DFT results

1. methylated a-SiO₂ slab modeling SiOCH, bearing 2.8 Si-CH₃ groups and 1.4 OH groups per nm², RuO4 adsorbed on a full inhibitor layer of butyltrihydroxysilane (bound by Si(nBu)(OH)3 → SiC4H11O3* + H*; 2.8 per nm²), less one molecule per cell,, 1.45 nm² periodic slab, gas held at 10 Pa: transition-state theory on rev-vdW-DF2//r2SCAN+rVV10 (remark: not checked against measurements; one patch of a glass that a learned potential made; the slab may have a lower form; with estimated vibrations) log10 θ_mol,eq (fractional, non-reactive) at 250 °C -6.2
2. bare (0001) face of ruthenium, RuO4 adsorbed on a full inhibitor layer of methanethiol (bound by MeSH → CH3S* + ½ H2; 6.3 per nm²), 1.57 nm² periodic slab, gas held at 10 Pa: transition-state theory on r2SCAN+rVV10 (remark: not checked against measurements; the adsorbed precursor is ionized, so this holds only at about one per cell; with estimated vibrations) log10 θ_mol,eq (fractional, non-reactive) at 250 °C 0.0
3. amorphous Si3N4 with 4.3 NH2 and 4.3 NH per nm², (1,3-cyclohexadiene)(p-cymene)ruthenium adsorbed on a full inhibitor layer of acetic acid (bound by AcOH + NH2* → C2H3O2* + NH3; 4.3 per nm²), less one molecule per cell,, 1.16 nm² cell, gas at 10 Pa: transition-state theory on HSE06-D3(BJ)//r2SCAN+rVV10 (remark: not checked against measurements; one patch of a glass that a learned potential made; the slab has a lower form; with estimated vibrations) log10 θ_mol,eq (fractional, non-reactive) at 250 °C -5.9
4. TiN(100) (clean surface), 2,2,6,6-tetramethyl-3,5-heptanedione (enol) adsorbed, 1.78 nm² periodic slab, gas held at 10 Pa: transition-state theory on optB88-vdW//r2SCAN+rVV10 (remark: not checked against measurements) log10 θ_mol,eq (fractional, non-reactive) at 250 °C 0.0
5. bare (110) face of tungsten, WCl5 adsorbed on a full inhibitor layer of (dimethylamino)trimethylsilane (bound by SiMe3(NMe2) → SiC5H14N* + ½ H2; 2.0 per nm²), 1.48 nm² periodic slab, gas held at 10 Pa: transition-state theory on r2SCAN+rVV10 (remark: not checked against measurements; the inhibitors move aside, over an unknown barrier; with estimated vibrations) log10 θ_mol,eq (fractional, non-reactive) at 400 °C 0.0
6. amorphous HfO₂ with 6.7×10¹⁴ OH/cm², MoO2Cl2 adsorbed on a full inhibitor layer of acetylacetone (enol) (bound by Hacac + OH* → C5H7O2* + H2O; 3.3 per nm²), less one molecule per cell,, 1.19 nm² periodic slab, gas held at 10 Pa: transition-state theory on HSE06-D3(BJ)//r2SCAN+rVV10 (remark: not checked against measurements; one patch of a glass that a learned potential made; with estimated vibrations) log10 θ_mol,eq (fractional, non-reactive) at 400 °C -3.6
7. amorphous Al₂O₃ with 7.2×10¹⁴ OH/cm², bis(cyclopentadienyl)dihydridomolybdenum adsorbed, 1.11 nm² periodic slab, gas held at 10 Pa: transition-state theory on optB88-vdW//r2SCAN+rVV10 (remark: not checked against measurements; one patch of a glass that a learned potential made; the slab has a lower form) log10 θ_mol,eq (fractional, non-reactive) at 250 °C -2.2